First-principles data

Task: estimate the DD-r2SCAN result for a Te-on-O substitution (Te(O)) in m-HfO2 (O site type: 4 × Hf at mean 2.20 Å, spin polarization 0 μB at q = +4 and 1 μB at q = +3) (remark: it has rearranged away from the named sites; one charge is never the lowest (negative U); an unsure charge correction; such values missed their lab check).
Answer: reorganisation energy λ for q = +4, starting at the q = +3 equilibrium geometry 1.65 eV, Huang–Rhys factor on the q = +4 potential energy surface, starting from the q = +3 structure 46, effective vibrational energy ħΩ of the charge +4 state along the +4/+3 configuration coordinate 32 meV, reorganisation energy λ for q = +3, starting at the q = +4 equilibrium geometry 1.50 eV, Huang–Rhys factor on the q = +3 potential energy surface, starting from the q = +4 structure 51 and effective vibrational energy ħΩ of the charge +3 state along the +4/+3 configuration coordinate 25 meV

Q: What does DFT-PBEsol give for layered hexagonal (held flat) Al0.75Sc0.25N with Lu on 4.17% of the cation sites (stress-free, one quasi-random Al34Sc12Lu2N48 cell) (remark: not checked against measurements)?
A: The energy relative to the wurtzite phase is 80.4 meV per formula unit.

Task: estimate the DFT-r2SCAN result for Mg at the Σ13 (510)[001] symmetric tilt grain boundary in fcc Cu (substituting on the most compressed Cu site, one solute atom per 0.98 nm²) (remark: this method missed its lab check).
Answer: dopant or impurity segregation energy, bulk Cu substitutional site as zero (negative if trapped) 0.52 eV

Q: What does r2SCAN+rVV10 give for atomic N adsorbed on Ru(0001), with a quarter layer of O in hcp hollows (2×2) (0.99 adsorbates per nm²) (remark: not checked against measurements)?
A: The adsorption energy (negative if bound) is -5.31 eV and the E_ads (vs. ½ N2) is -0.52 eV.

Q: What does LAK with a full core hole on r2SCAN geometries give for an O atom (neighbours Zn at 1.89 Å (which has 4 O), In at 2.22 Å (6 O), In at 2.23 Å (6 O), In at 2.27 Å (6 O)) in InGaZnO4 (amorphous) (quenched sample no. 8, free of defects, convolved with a 1 eV broadening function, energies calibrated on the observed peak of ZnO) (remark: not checked against measurements; a learned potential made the glass)?
A: The O K-edge XANES peak height (absolute cross section, peak 1 of 4) is 1.34 Mb, the oxygen K-edge photoabsorption cross section at peak 2 of 4 is 0.87 Mb, the O K-edge XANES intensity at the top of peak 3 of 4 (as a cross section) is 0.49 Mb and the O K-edge XAS peak cross-section (peak 4 of 4) is 0.31 Mb.

Task: estimate the optB88-vdW//r2SCAN+rVV10 result for the reaction [C2H3O2]* + Mo(cht)(CO)3 → [C2H3O2]Mo(cht)(CO)2* + CO (Mo(cht)(CO)3 = tricarbonyl(cycloheptatriene)molybdenum) at a full inhibitor layer of acetic acid (bound by AcOH + OH* → C2H3O2* + H2O; 3.4 per nm²) on amorphous SiO2 with 4.1 OH per nm² (1.45 nm² cell) (remark: not checked against measurements; one patch of a glass that a learned potential made; the slab has a lower form).
Answer: energy change of reaction from isolated reactants to adsorbed products 0.22 eV and reaction energy between isolated reactants and isolated products 0.58 eV

Task: estimate the DFT-r2SCAN result for a free-standing 2.9 nm thick (110) film of Mo in Im-3m (13 atomic layers, with 7.1 N atoms/nm² adsorbed in an ordered layer on the top face).
Answer: density of states at the Fermi energy per conductor atom 0.571 states/(eV atom)

Task: estimate the ωB97X-D3(BJ) result for gaseous SiBr(NMe2)3⁺ (doublet, cation of: bromotris(dimethylamino)silane).
Answer: d(Si–Br) 2.179 Å, shortest center-to-ligand Si-N distance 1.672 Å, max. central atom-ligand distance d(Si-N) 1.744 Å, smallest Br–Si–N bond angle 110 deg, widest angle at silicon between Si–Br and Si–N bonds 116 deg and smallest angle between two Si–N bonds at the same Si atom 96 deg

Task: estimate the PBEsol on HSE06 geometries result for a Fe–Zn defect pair (Fe(i)–Zn(Si)) in diamond cubic Si (charge -1, spin 3/2, about C3v symmetry, nucleus: Si with 4 Si at 2.35 to 2.36 Å, 4.61 Å from the atom with the most spin, mean of 3 alike).
Answer: integrated spin magnetization in the atom's Voronoi volume 0.004 electrons

Task: estimate the r2SCAN with HSE06 band edges result for a Pt-on-Si substitution (Pt(Si)) in alpha-Si3N4 in P31c, trigonal (6c Wyckoff site, 4-fold coordinated by nitrogen at 1.74 Å on average, optimal growth conditions for incorporation, platinum and silicon chemical potentials of -0.36 and -1.6 eV relative to the pure elements) (remark: an unsure finite-size correction; not checked against measurements).
Answer: formation energy at the VBM for charge state -3 17.90 eV and formation energy at the VBM for charge state -4 22.52 eV

Q: What does harmonic transition-state theory on optB88-vdW//rev-vdW-DF2 give for the reaction SiH2OCH(CH2N(CH3)2)(CH3)* → dmap* + SiH2* on Ni-terminated δ-Ni2Si(100) (axes b < a < c) (dmap: 1-dimethylamino-2-propoxide) (remark: the same calculation in rev-vdW-DF2 missed its lab check on barriers; a much lower path may exist)?
A: The base-10 logarithm of the forward reaction rate constant in s⁻¹ at 200 °C is 0.3, the base-10 logarithm of the forward reaction rate constant in s⁻¹ at 300 °C is 2.5, the base-10 logarithm of the forward reaction rate constant in s⁻¹ at 400 °C is 4.0 and the log10 of the site-normalized backward rate constant in s⁻¹ at unit coverages, 300 °C is 6.9.

Task: estimate the HISS result for an N vacancy near the interface of Si3N4 deposited on the polar faces of Al0.25Ga0.75N (1.2 Å into the amorphous Si3N4 from interface 1, the metal face, (0001), of Al0.25Ga0.75N against Si3N4, at a site bonded to 1 Ga + 2 Si, Fermi level at the VBM of Al0.25Ga0.75N, against N2 molecules) (remark: one site in one model; not checked against measurements).
Answer: E_f (q = +3) -1.70 eV, E_f (q = +2) 0.10 eV, E_f (q = +1) 1.19 eV, E_f (q = 0) 4.58 eV and E_f (q = -1) 8.22 eV

Q: What does ωB97X-D3(BJ) give for the transition-state structure for vapor-phase formation of NH3 and Si(NH2)3(OCH2CH3) from CH3CH2OH and Si(NH2)4 (singlet path; second reactant: a molecular model of an amino group; surface modeled: silicon nitride)?
A: The bond-breaking H···O distance is 1.28 Å, the Mayer bond order (MBO) of the H–O bond being broken is 0.38, the bond-breaking Si···N distance is 1.87 Å, the Mayer bond order (MBO) of the Si–N bond being broken is 0.83, the forming H–N bond length is 1.21 Å and the forming-bond H-N Mayer BO is 0.56.

Q: What does PBE0-D3(BJ)//ωB97X-D3(BJ) give for the protonolysis reaction ZrCl4(g) + N2H4(g) → Zr(NH2NH)Cl3(g) + HCl(g) (remark: the same calculation in ωB97M-V missed its lab check on transition metals' reaction enthalpies)?
A: The enthalpy of reaction at 298 K is 18.5 kJ mol⁻¹.

Q: What does rev-vdW-DF2 give for the reaction Al(N(CH3)2)2(iPr-amd)* → Al(N(CH3)2)2* + iPr-amd* on Al/Co-terminated CoAl(110) (iPr-amd: N,N'-diisopropylacetamidinate) (remark: this method puts whole depositions too far uphill)?
A: The surface reaction energy ΔE, each adsorbate in its own cell is -0.55 eV.

Task: estimate the a collision-limit estimate on ωB97M(2)//PBE0-D3(BJ) result for the gas-phase reaction InMe2(OSiH3) → InMe(OSiH3) + Me (remark: not checked against measurements).
Answer: upper bound on log10(k∞/s⁻¹) at 200 °C -11.2, upper bound on log10(k∞/s⁻¹) at 300 °C -6.1 and upper bound on log10(k∞/s⁻¹) at 400 °C -2.5

Task: estimate the DFT-r2SCAN result for a Zn atom (with a share of the trapped electrons; neighbours O at 1.87, 1.91 and 2.28 Å; nearest metal Ga at 2.51 Å; 1.9 Å from the defect) at an O vacancy holding one H (charge -1; as H on metal; the missing O was bonded to 2 Ga and 2 Zn; nearest metals Ga at 1.5 Å, Ga at 1.6 Å, Zn at 1.9 Å, Zn at 2.4 Å and Zn at 2.9 Å) in Ga-Zn-O in the amorphous phase (Ga:Zn at. ratio 1:1) (remark: not checked against measurements; a learned potential made the glass; metals trap two of the electrons, and in HSE06 such forms are almost never as stable as charge +1; without the cell's charged background, about 0.2 eV higher per unit of positive charge; with the core hole its sign may differ).
Answer: Zn 1s XPS binding energy shift (initial-state approximation) referenced to the mean of all Zn sites in the defect-free film 0.51 eV and initial-state ΔBE(Zn 1s) vs. the same atom without the defect 0.64 eV

Task: estimate the LAK ΔSCF on r2SCAN geometries result for a Ga atom (neighbours O at 1.82, 1.83 and 1.88 Å; H at 1.54 Å; nearest metal Ga at 2.95 Å; 1.54 Å from the defect) at an O vacancy holding one H (charge -1; as H on metal; the missing O was bonded to 1 In and 2 Ga; nearest metals Ga at 1.8 Å, Ga at 1.8 Å, In at 2.1 Å, Ga at 3.6 Å and Ga at 3.6 Å) in non-crystalline In–Ga–Zn oxide with [In]:[Ga]:[Zn] = 2:3:1 (remark: not checked against measurements; a learned potential made the glass; it may ionize in a larger cell; metals trap two of the electrons, and in HSE06 such forms are almost never as stable as charge +1; without the cell's charged background, about 0.2 eV higher per unit of positive charge).
Answer: Ga 2p BE shift vs. mean Ga BE of the defect-free film -0.45 eV

Q: What does r2SCAN on r2SCAN+rVV10 geometries give for a surface Rh atom (bonded to H and 9 Rh; level with the adsorbate-free surface's top heavy atom; one of 6 alike) beside reacted GeH4 (split into GeH (on Rh) and 3 × H (on Rh)) on bare Rh(111) (coverage 1.01 per nm²) (remark: other products may be lower)?
A: The ground-state QTAIM charge of Rh is 0.00 e and the QTAIM charge of Rh in the presence of the core hole, including the hole's charge is -0.12 e.

Q: What does r2SCAN+rVV10 give for the reaction CH3Cl(g) → CH3* + Cl* (dissociative adsorption; CH3 goes to the C atom and Cl to the Si atom) at an atom of a step's edge and a top atom bonded to it (bare C and bare Si) on bilayer-stepped 4H-SiC(0001), otherwise H-saturated (2.62 nm² slab cell)?
A: The d(C-C) of the new bond, product is 1.57 Å and the interatomic distance of the newly created Cl-Si bond in the reaction product is 2.08 Å.

Task: estimate the r2SCAN+rVV10 result for the reaction [C4H9S]* + MoO2Cl2 → Cl* + [C4H9S]MoO2Cl at a full inhibitor layer of butanethiol (bound by BuSH + OH* → C4H9S* + H2O; 3.1 per nm²) on amorphous Ta2O5 surface with an OH density of 4.7 nm⁻² (lateral cell area: 1.27 nm²) (remark: an unconfirmed saddle; one patch of a glass that a learned potential made; the slab has a lower form).
Answer: Bader atomic charge of the Ta atom taking part in the reaction, at the transition state 3.00 e, Bader atomic charge of the S atom taking part in the reaction, at the transition state -0.40 e, Bader atomic charge of the Mo atom taking part in the reaction, at the transition state 2.39 e and Bader atomic charge of the Cl atom taking part in the reaction, at the transition state -0.64 e

Task: estimate the transition-state theory on r2SCAN+rVV10 result for the reaction 2 Sb (top layer) → Sb2(g) + a dimer vacancy (desorption of a group V dimer) at the two atoms of one dimer (bare Sb and bare Sb) on clean Si(001)-2×1, strained by −3.0% in its plane, with its top layer of Sb (2.22 nm² cell) (remark: not checked against measurements; for the first to leave a perfect terrace; the products lie above the transition state).
Answer: log10 of the rate constant in s⁻¹ at 400 °C -7.4, log10 of the rate constant in s⁻¹ at 600 °C -2.3, log10 of the rate constant in s⁻¹ at 800 °C 1.0 and log10 of the rate constant in s⁻¹ at 1000 °C 3.2

Q: What does RPBE//r2SCAN+rVV10 give for the reaction 1/2 F2(g) → F(surface) on initially bare TiN(100), after adsorbing 16.8 F per nm² (0.71 nm² cell) (remark: not checked against measurements; a rebuilt layer, which a real surface needn't reach; the slab may be too thin)?
A: The coverage-averaged reaction energy, 0 → this coverage is -3.58 eV and the coverage-averaged reaction energy, 11.2 nm⁻² → this coverage is -3.27 eV.

Task: estimate the RPBE on rescaled r2SCAN geometries result for an unsupported 1.86-nm-thick nanosheet with (100) faces, made of cubic Au in Fm-3m, cubic (9 ML thick) (remark: this method missed its lab check on elements' work functions).
Answer: Φ 4.92 eV

Q: What does transition-state theory on rev-vdW-DF2//r2SCAN+rVV10 give for tricarbonyl(trimethylenemethane)ruthenium adsorbed on a full inhibitor layer of trimethoxy(propyl)silane (bound by Si(nPr)(OMe)3 + H* → SiC5H13O2* + CH4O; 2.0 per nm²) on amorphous TiO2 with 4.1 OH per nm² (1.46 nm² cell) (remark: not checked against measurements; one patch of a glass that a learned potential made; with estimated vibrations)?
A: The Arrhenius activation energy of molecular desorption at 250 °C is 0.47 eV, the log10(k_des/s⁻¹) for molecular desorption at 150 °C is 11.9 and the log10(k_des/s⁻¹) for molecular desorption at 250 °C is 13.0.

Task: estimate the B2GP-PLYP-D3(BJ)//ωB97X-D3(BJ) result for the gas-phase dissociative electron attachment e⁻ + InMe(dmp) → In(dmp) + CH3⁻ (dmp: 3-dimethylaminopropyl) (remark: not checked against measurements).
Answer: thermochemical reaction threshold ΔE(0 K) 1.20 eV

Task: estimate the scalar-relativistic ωB97M-V result for a free pair of neutral oxygen and indium atoms (pair energy minus the sum of the isolated-atom energies, lowest state found) (remark: not checked against measurements).
Answer: interaction energy ΔE_int at 0.5 Å 800.7 eV, interaction energy ΔE_int at 0.6 Å 443.9 eV, interaction energy ΔE_int at 0.7 Å 257.8 eV, interaction energy ΔE_int at 0.8 Å 155.6 eV, interaction energy ΔE_int at 0.9 Å 96.35 eV and interaction energy ΔE_int at 1 Å 60.34 eV

Task: estimate the DFT-HSE06 result for Ni on Ga's site in zinc-blende GaAs in F-43m (net spin 3 μB at charge 0 and 2 μB at charge -1) (remark: from an extrapolated curve; such values missed their lab check).
Answer: reorganisation energy λ for q = -1, starting at the q = 0 equilibrium geometry 0.15 eV and Huang–Rhys factor on the q = -1 potential energy surface, starting from the q = 0 structure 12

Task: estimate the DFT-r2SCAN result for InP (F-43m) at a substitutional Te doping level of 7.3×10²⁰ cm⁻³ (P-site dopant fraction x = 3.7%) (neutral dopants in a periodic supercell, lattice constants fixed at the undoped r2SCAN+rVV10 values, without SOC) (remark: not checked against measurements; the sampled k-points may miss some valleys).
Answer: Fermi energy EF above the conduction-band minimum (CBM) 0.921 eV

Q: What does DD-RSH-CAM give for a Hf-on-W substitution (Hf(W)) in 2H-WSe2 in P6_3/mmc, hexagonal?
A: The zero-phonon line for hole capture in charge state -2 is 0.77 eV, the Franck–Condon shift for hole capture at charge -2 is 0.03 eV, the photoluminescence peak energy for radiative recombination of a valence-band hole with the defect in charge state -2 is 0.74 eV and the luminescence band width at 300 K for capture of a hole by the defect with charge -2 is 0.09 eV.

Task: estimate the scalar-relativistic LDA result for an isolated pair of neutral Ne and W atoms (lowest electronic state found, relative to the separate atoms) (remark: not checked against measurements; lacks spin-orbit coupling, which matters here).
Answer: interaction energy ΔE_int at 2.4 Å 0.261 eV, interaction energy ΔE_int at 2.6 Å 0.099 eV, interaction energy ΔE_int at 2.8 Å 0.020 eV and interaction energy ΔE_int at 3 Å -0.016 eV

Q: What does DFT-r2SCAN give for an O vacancy plus 2 extra H atoms near the interface between (001)-oriented bixbyite In2O3 and an amorphous Al2O3 overlayer (at a depth of 1.9 Å in amorphous Al2O3 from interface 1) (remark: one site in one model; includes a wider rearrangement of the stack; a lower structure may be missing; not checked against measurements)?
A: The total detachment energy of 2 H to free atoms at unchanged charge state +2 is 4.15 eV.